Computed values

According to DD-RSH-CAM, a Pt(Sc) center in ScAl7N8 in Cm (an ordered alloy) (remark: spin-orbit coupling matters here, and is left out; less sure for a partly filled d or f shell; the carriers may be the host's own; a charge may not be stable) has a (+3/+2) charge transition level above the VBM of 0.67 eV and a (+3/+2) charge transition level below the CBM of 5.34 eV. At the HSE level, In substituting for As near the interface between HfO2 and In-terminated InAs(001) (5.0 Å into the InAs from interface 2, the lower cation-terminated (001) face of InAs against HfO2, at a site bonded to 4 In, Fermi level at the VBM of InAs, against tetragonal In and grey As) (remark: one site in one model; includes a wider rearrangement of the stack; its depth differs with its charge; a hybrid's energy for a metal is a doubtful reference; not checked against measurements) shows a defect formation energy in charge state +4 of 2.51 eV. At the r²SCAN-D4/SMD//B3LYP-D4 level, the reaction of H3PO4 with ScF2(H2O)–OSc(OH)2(H2O) (model compound for Sc2O3) that cleaves the Sc–O linkage in aqueous solution (3 further explicit waters, etchant at 1 mol/L, a path on which the metal first binds the new group) (remark: this method missed its lab check; the metal has fewer neighbors than in many solids, so may react far more easily than its film; the metal may hold too few waters; ωB97M-V's barriers on metals are below measured ones; forms with a further bridge, which can be much lower, were left out) shows an effective activation Gibbs energy at 25 °C (maximum rise above the lowest preceding minimum, reactants included) of 39.3 kJ/mol and a log10 of the per-bond transition state theory rate in s⁻¹ at 25 °C in 1 M etchant of 5.9. At the DD-PBE0 on HSE06 geometries level, an Y(Sn) center in rutile SnO2 (charge +1, spin 1, about C2v symmetry, nucleus: Sn with 6 O at 1.99 to 2.16 Å, 2.16 Å from the atom with the most spin, mean of 2 alike) shows a Voronoi spin population of the atom of -0.007 electrons. According to r²SCAN, an O atom (neighbours Ga at 1.87 Å (which has 4 O), In at 2.13 Å (4 O), In at 2.28 Å (6 O), In at 2.40 Å (6 O); H at 2.15 Å; 2.15 Å from the defect) at an O vacancy with one H 2.2 Å away (charge -1; as H on metal; the missing O was bonded to 2 In and 2 Ga; the metals nearest to the vacant site are In at 1.5 Å, Zn at 1.7 Å, In at 2.3 Å, Ga at 2.8 Å and Ga at 3.7 Å) in amorphous In-Ga-Zn-O (In:Ga:Zn = 4:2:3) (remark: not checked against measurements; a learned potential made the glass; metals trap two of the electrons, and in HSE06 such forms are almost never as stable as charge +1; without the cell's charged background, about 0.2 eV higher per unit of positive charge; with the core hole its sign may differ) has a ΔE_B(O 1s, initial state) with respect to the pristine-film O average of -0.04 eV and an O 1s BE shift (initial state only, same atom, defective minus pristine) of -0.41 eV. According to DD-RSH-CAM, Cu on Sb's site in orthorhombic Sb2Se3 in Pnma (on the 4c site with 5 Se neighbours at a mean 2.84 Å) (remark: this charge state isn't settled) has a nearest-neighbour Cu–Se distance, charge state -2 of 2.43 Å, a Cu dopant offset from the lattice site at q = -2 of 0.91 Å, a nearest-neighbour Cu–Se distance, charge state -4 of 2.46 Å and a Cu dopant offset from the lattice site at q = -4 of 0.63 Å. According to r²SCAN ΔSCF on r²SCAN+rVV10 geometries, a C atom (bonded to O and 2 C) of intact adsorbed acetylacetone (enol) on clean Pt(111) (coverage 0.94 per nm²) (remark: not checked against measurements) has a core-level C 1s binding-energy shift (relative to C bonded to O and 2 C in gaseous Hacac, 1.31, 1.38 and 1.49 Å from its heavy neighbours, after adding the adsorbate-free surface's work function) of -1.34 eV, an initial-state part of the C 1s shift (relative to C bonded to O and 2 C in gaseous Hacac, 1.31, 1.38 and 1.49 Å from its heavy neighbours, after adding the adsorbate-free surface's work function) of 2.13 eV and a final-state (screening) part of the C 1s shift (relative to C bonded to O and 2 C in gaseous Hacac, 1.31, 1.38 and 1.49 Å from its heavy neighbours, after adding the adsorbate-free surface's work function) of -3.47 eV. At the HSE level, the H(i)–W(Hf) pair in m-HfO2 (charge -1, spin 1, about C1 symmetry, nucleus: H with 1 W at 1.64 Å, part of the defect, 1.64 Å from the atom with the most spin) shows a ¹H principal hyperfine coupling constant (smallest in magnitude) of -22.9 MHz, an intermediate-magnitude principal value of the ¹H hyperfine tensor of -52.8 MHz and a largest-magnitude eigenvalue of A(¹H) of -59.4 MHz.